Within DFT-PBE, InGaSTe [Pm] (+1.6% biaxial strain in the (001) plane) is found to have a longest distance from Ga to its first shell of neighbours of 2.706 Å and a strain normal to the (001) plane of -1.391 %.
Sc3Ga2N5 [C2/m] (-0.75% biaxial strain in the (001) plane) was studied in DFT-PBEsol, where its longest distance from Ga to its first shell of neighbours equals 2.235 Å and its strain normal to the (001) plane equals 0.571 %.
Al2Ga2P3As [Pm] (at 2 GPa) was studied in DFT-PBEsol, where its longest distance from Ga to its first shell of neighbours equals 2.426 Å and its change in volume equals -2.299 %.
Within DFT-PBEsol, InGa₃P₃As [Cm, #8] (-3% (001) biaxial strain) is found to have a longest distance from Ga to its first shell of neighbours of 2.458 Å and a strain normal to the (001) plane of 2.409 %.
In₂GaSb₃ [Imm2, #44] (+2.4% [100] uniaxial strain) was studied in DFT-PBEsol, where its longest distance from Ga to its first shell of neighbours equals 2.711 Å and its mean transverse strain equals -0.684 %.
Within DFT-PBE, Ni₅Ga₃ [Cmmm, #65] is found to have a longest distance from Ga to its first shell of neighbours of 2.838 Å.
In₄Ga₂As₃Sb₃ [Amm2, #38] was studied in DFT-PBEsol, where its longest distance from Ga to its first shell of neighbours equals 2.924 Å.
Ag₂Ga₂SeS₃ [P1, #1] (-1.2% (001) biaxial strain) was studied in DFT-PBEsol, where its longest distance from Ga to its first shell of neighbours equals 2.539 Å and its strain normal to the (001) plane equals 1.121 %.
GaAlO₃ [Cm, #8] (+1% (100) biaxial strain) was studied in DFT-PBEsol, where its longest distance from Ga to its first shell of neighbours equals 2.062 Å and its strain normal to the (100) plane equals -1.173 %.
Ga₂PAs [Pmn2₁, #31] (-2% (001) biaxial strain) was studied in DFT-r2SCAN, where its longest distance from Ga to its first shell of neighbours equals 2.433 Å and its strain normal to the (001) plane equals 1.694 %.
Ga₂NAs [Cm, #8] (-1% (001) biaxial strain) was studied in DFT-r2SCAN, where its longest distance from Ga to its first shell of neighbours equals 2.382 Å and its strain normal to the (001) plane equals 0.816 %.
Within DFT-PBEsol, GaAlB₂N₄ [Amm2, #38] (+2% [100] uniaxial strain) is found to have a longest distance from Ga to its first shell of neighbours of 1.896 Å and a mean transverse strain of -0.334 %.
InGa₃O₆ [Cm, #8] (+4.5% (010) biaxial strain) was studied in DFT-PBE, where its longest distance from Ga to its first shell of neighbours equals 2.284 Å and its strain normal to the (010) plane equals -2.225 %.
Within DFT-PBE, GaAl₅As₆ [Cm, #8] (-2% [100] uniaxial strain) is found to have a longest distance from Ga to its first shell of neighbours of 2.496 Å and a mean transverse strain of 0.521 %.
In2GaAlN4 [Pm] (+1% uniaxial strain along [001]) was studied in DFT-PBEsol, where its longest distance from Ga to its first shell of neighbours equals 2.056 Å and its mean transverse strain equals -0.267 %.
InGaSe2 [I222] (+1% uniaxial strain along [010]) was studied in DFT-PBEsol, where its longest distance from Ga to its first shell of neighbours equals 3.371 Å and its mean transverse strain equals -0.214 %.